DFT results

Crystal  Symmetry  System  Functional  Remark  Result
Pt2NiCu5  Pmmm  neutral Cu-on-Pt antisite, 32-atom cell  PBEsol  -  density of states within about 0.4 eV of the Fermi level 0.849 states/eV per atom
uranium rhodium carbide U<sub>2</sub>RhC<sub>2</sub>  I4/mmm, #139  silicon-on-carbon substitution (SiC), 1 of 10 replaced  LDA  -  density of states within about 0.4 eV of the Fermi level 1.796 states/eV per atom; spin polarisation near the Fermi level 23.26 %; net spin moment of the cell 5.702 μB; largest spin moment on one atom 0.934 μB
Cu$_{3}$Si  Pmmn  point defect $\mathrm{Fe_{Cu}}$ (site 1 of 2), 1 in 24  PBEsol  -  density of states within about 0.4 eV of the Fermi level 0.312 states/eV per atom; spin polarisation near the Fermi level -8.80 %; net spin moment of the cell 1.303 μB; largest spin moment on one atom 1.432 μB
RuLiO$_{3}$  R$\bar{3}$c  point defect $\mathrm{Na_{Li}}$, 1 in 8  r²SCAN-L  doubtful: a missing or small moment may come from starting with too little spin, or none  density of states within about 0.4 eV of the Fermi level 0.645 states/eV per atom
Ir4Rh5  I4/mmm  -  r²SCAN  -  density of states within about 0.4 eV of the Fermi level 1.094 states/eV per atom
SnGaCa  P6$_{3}$/mmc  neutral point defect $\mathrm{Va_{Ga}}$, 36-atom cell  OFR2  -  density of states within about 0.4 eV of the Fermi level 0.214 states/eV per atom
Ru$_{3}$TaB  Pm$\bar{3}$m  neutral point defect $\mathrm{Ta_{i}}$, 40-atom cell  r²SCAN  -  density of states within about 0.4 eV of the Fermi level 0.349 states/eV per atom
Ni$_{5}$Mo  Cmmm  point defect $\mathrm{Pd_{Ni}}$ (site 3 of 3), 1 in 30  PBEsol  -  density of states within about 0.4 eV of the Fermi level 1.062 states/eV per atom
Sc3Au4  I4/mmm  -  r²SCAN+SOC  doubtful: the average over energy may be far from the value at the Fermi level itself, and can even change the other way  density of states within about 0.4 eV of the Fermi level 0.649 states/eV per atom
As$_{2}$Te$_{5}$  C2/m  neutral point defect $\mathrm{Va_{Te}}$ (2-fold site), 35-atom cell  vdW-DF  -  density of states within about 0.4 eV of the Fermi level 0.271 states/eV per atom
LuYSi$_{2}$  Pm  -  BLYP  -  density of states within about 0.4 eV of the Fermi level 0.531 states/eV per atom
Ni$_{2}$Fe  P$\bar{3}$m1  -  PBEsol  -  density of states within about 0.4 eV of the Fermi level 1.107 states/eV per atom; spin polarisation near the Fermi level -39.73 %; largest spin moment on one atom 2.488 μB
BiAgLa$_{2}$  P4/mmm  point defect $\mathrm{Cu_{Ag}}$, 1 in 8  r²SCAN+SOC  -  density of states within about 0.4 eV of the Fermi level 0.846 states/eV per atom
ZnCo$_{3}$  P$\bar{6}$m2  point defect $\mathrm{Ni_{Co}}$ (next to 12 Co), 16.7% Ni  MS-PBEl  -  density of states within about 0.4 eV of the Fermi level 0.739 states/eV per atom; spin polarisation near the Fermi level -52.51 %; net spin moment of the cell 9.059 μB; largest spin moment on one atom 1.871 μB
L12 Cu$_{3}$Pd  Pm$\bar{3}$m  vanadium substituting for Cu, 1 in 24  r²SCAN-L  -  density of states within about 0.4 eV of the Fermi level 0.385 states/eV per atom; spin polarisation near the Fermi level 16.10 %; net spin moment of the cell 1.192 μB; largest spin moment on one atom 1.197 μB
Ni$_{2}$Sr$_{2}$As$_{2}$N  P$\bar{1}$  -  HISS  -  density of states within about 0.4 eV of the Fermi level 0.407 states/eV per atom
Y$_{4}$AsP$_{2}$Sb  Cmmm  -  BLYP  -  density of states within about 0.4 eV of the Fermi level 0.121 states/eV per atom
Mn4FeNi15  P4/mmm  -  r²SCAN  -  density of states within about 0.4 eV of the Fermi level 0.560 states/eV per atom; spin polarisation near the Fermi level -32.86 %; shear modulus (Hill average) 101.9 GPa; Young's modulus (Hill average) 260.2 GPa; elastic constant C11 272.5 GPa; elastic constant C12 160.4 GPa
YRu2Ga2B  P4/mmm  Pt substituting for Ru, 1 in 8  PBEsol  -  density of states within about 0.4 eV of the Fermi level 0.365 states/eV per atom
Ga$_{4}$InAu$_{3}$Ca$_{2}$  P$\bar{4}$m2  point defect $\mathrm{Zn_{In}}$, 1 in 4  r²SCAN+SOC  -  density of states within about 0.4 eV of the Fermi level 0.375 states/eV per atom
La4BiAsSe2  P2/m  neutral Bi interstitial, 32-atom cell  r²SCAN+SOC  -  density of states within about 0.4 eV of the Fermi level 0.444 states/eV per atom
Zr$_{3}$Hf$_{2}$C$_{2}$N$_{3}$  Cm  neutral point defect $\mathrm{N_{i}}$, 30-atom cell  r²SCAN  -  density of states within about 0.4 eV of the Fermi level 0.242 states/eV per atom
AgMg$_{2}$GeTe$_{4}$  I$\bar{4}$2m  -  OFR2  -  density of states within about 0.4 eV of the Fermi level 0.309 states/eV per atom
SnGaMg$_{14}$  P4/mmm  -  BLYP  -  density of states within about 0.4 eV of the Fermi level 0.411 states/eV per atom